DFT results

With DFT (r2SCAN), we obtain for TaW2Al in P4/nmm a formation energy from the elements of -0.04 eV per atom.
Calculations on Pd33Se4 in Cmmm with r²SCAN+rVV10 yield a volume per atom of 16.5 A^3/atom.
Calculations on tetragonal Hf7Pt8Sn4Sb4 in I-4m2, No. 119 with hybrid DFT (HSE06) yield a computed band-gap energy of 1.29 eV.
Calculations on triclinic MoSn15Ge31Si16N in P1, No. 1 with DFT (r2SCAN) (remark: the magnetic order is undecided) yield a largest atomic magnetic moment of 1.09 μ_B, a magnetisation μ0M of 0.01 T, a magnitude of the spin polarisation of the Fermi-level density of states of 10 % and a min(E_non-FM) − EFM of 0.0 meV per magnetic atom.
Calculations on tetragonal Cu16CdZn7Si7PoTe32 in P-42m, No. 111 with HSEsol yield a volume per atom of 26.6 A^3/atom.
Calculations on Ta5Se2 in I4/mmm with r²SCAN+rVV10 yield a compression modulus of 90 GPa.
With r²SCAN+U, we obtain for a neutral V vacancy in Li2Al2VO5 in P2/c a net magnetic moment of the vacancy supercell relative to the pristine supercell of 1 μ_B.
With r²SCAN+rVV10, we obtain for trigonal Li5Ta24Se49 in P3m1, No. 156 a net spin moment of 0.00 μB per atom.
Calculations on monoclinic Sc5Ti4N7 in C2/m, No. 12 with DFT (LDA) yield a formation energy from the elements of -2.03 eV per atom.
With r²SCAN+rVV10, we obtain for the (0001) surface of TlTbS2 in R-3m (another cut) (remark: may be polar) a surface energy σ of 0.94 J m⁻².
With GIPAW in r²SCAN-L, on the structure from r²SCAN, we obtain for Ag2BeSnS4 in I-4 (element: Sn) a largest span of ¹¹⁹Sn's shielding of 2 ppm.
With r²SCAN+rVV10, we obtain for triclinic Na8Ti8S31 in P1, No. 1 a volume per atom of 20.9 A^3/atom.
Calculations on the (103) facet of tetragonal Cd4Te3S in I-42m, No. 121 with r²SCAN+rVV10 yield a surface energy σ of 0.54 J m⁻².
Calculations on tetragonal SrBeI4 in I4_1/amd, No. 141 with r²SCAN+rVV10 yield a G of 7 GPa and an E of 19 GPa.
With DFT (r2SCAN), we obtain for the (110) facet of orthorhombic bismuth(III) oxide (Bi2O3) in P2_12_12, No. 18 a surface energy σ of 0.42 J m⁻².
With DFT (r2SCAN), we obtain for monoclinic CaLaAgHgO4 in P2/m, No. 10 a compression modulus of 82 GPa.
With DFT (r2SCAN), we obtain for orthorhombic MgBeSe2 in Pna2_1, No. 33 a compression modulus of 62 GPa.
Calculations on orthorhombic PbCuO2 in Imma, No. 74 with hybrid DFT (HSE06) yield a computed band-gap energy of 1.95 eV.
Calculations on the (102) facet of tetragonal V2WRe4Al in I4/mmm, No. 139 with DFT (r2SCAN) yield a work function Φ of 4.31 eV.
Calculations on trigonal PmSmF6 in P321, No. 150 with hybrid DFT (HSE06) (remark: 4f levels left out) yield a computed band-gap energy of 10.07 eV.
Calculations on the (111) surface of FeNi3Si8 in Pm-3m with DFT (r2SCAN) yield an Ead (intact H2O, r2SCAN) of -0.25 eV.
Calculations on ScRe4Si2 in P42/mnm with DFT-PBEsol yield a formation energy from the elements of -0.46 eV per atom.
Calculations on LaSCl in P4/nmm with DFT (r2SCAN) yield a net spin moment of 0.00 μB per atom.
Calculations on monoclinic MnGeF8 in C2/m, No. 12 with r²SCAN+rVV10 yield a compression modulus of 38 GPa.